First-principles data

Ca5Ga2Sb6 [#55] by r²SCAN+rVV10 → nearest-neighbour Ga–Sb distance 2.68 angstrom, nearest-neighbour Ca–Sb distance 3.14 angstrom
KMn2Cr3Te8 [C2/m] by r²SCAN+rVV10 → nearest-neighbour Cr–Te distance 2.71 angstrom, nearest-neighbour Mn–Te distance 2.75 angstrom, nearest-neighbour K–Te distance 3.77 angstrom
Rb2Pr2PaSe6 [C2/m] by r²SCAN+rVV10 → nearest-neighbour Pa–Se distance 2.87 angstrom, nearest-neighbour Pr–Se distance 2.98 angstrom, nearest-neighbour Rb–Se distance 3.44 angstrom
Tl2NiCl8 [#12] by r²SCAN+U+rVV10 → nearest-neighbour Ni–Cl distance 2.39 angstrom, nearest-neighbour Tl–Cl distance 2.50 angstrom
V2Cr4Zn3C3 [#15] by DFT-r2SCAN → nearest-neighbour Cr–C distance 1.96 angstrom, nearest-neighbour V–C distance 2.00 angstrom, nearest-neighbour Cr–Zn distance 2.69 angstrom
TmLuS2Br2 [#25] by r²SCAN+rVV10 → nearest-neighbour Lu–S distance 2.66 angstrom, nearest-neighbour Tm–S distance 2.66 angstrom, nearest-neighbour Lu–Br distance 2.75 angstrom, nearest-neighbour Tm–Br distance 2.76 angstrom
Na2YbGeO4 [#121] by DFT-r2SCAN → nearest-neighbour Ge–O distance 1.78 angstrom, nearest-neighbour Yb–O distance 2.23 angstrom, nearest-neighbour Na–O distance 2.30 angstrom
BaPtSeO6 [#149] by DFT-r2SCAN → nearest-neighbour Se–O distance 1.82 angstrom, nearest-neighbour Pt–O distance 2.01 angstrom, nearest-neighbour Ba–O distance 2.66 angstrom
ScMn3Si2 [#191] by DFT-r2SCAN → nearest-neighbour Mn–Si distance 2.42 angstrom, nearest-neighbour Sc–Si distance 2.98 angstrom
Rb2KAlH6 [#225] by DFT-r2SCAN → nearest-neighbour Al–H distance 1.77 angstrom, nearest-neighbour K–H distance 2.54 angstrom, nearest-neighbour Rb–H distance 3.07 angstrom
Y8Si11 [#44] by DFT-r2SCAN → Si–Si nearest-neighbor distance 2.35 angstrom, nearest-neighbour Y–Si distance 2.89 angstrom
RaLa2Br8 [C2/m] by r²SCAN+rVV10 → nearest-neighbour La–Br distance 3.05 angstrom, nearest-neighbour Ra–Br distance 3.36 angstrom
Pd2Pt5Zn2 [#12] by DFT-r2SCAN → nearest-neighbour Pd–Zn distance 2.66 angstrom, nearest-neighbour Pt–Zn distance 2.67 angstrom, Pt–Pt nearest-neighbor distance 2.72 angstrom
Sc3TiFe8 [#160] by DFT-r2SCAN → Fe–Fe nearest-neighbor distance 2.46 angstrom, nearest-neighbour Sc–Fe distance 2.87 angstrom, nearest-neighbour Ti–Fe distance 2.87 angstrom
Au5GeBi2 [#8] by DFT-r2SCAN → nearest-neighbour Au–Ge distance 2.57 angstrom, nearest-neighbour Au–Bi distance 2.98 angstrom
Y3MgCo [#2] by DFT-r2SCAN → Co–Co nearest-neighbor distance 2.30 angstrom, nearest-neighbour Y–Co distance 2.71 angstrom, Mg–Mg nearest-neighbor distance 2.91 angstrom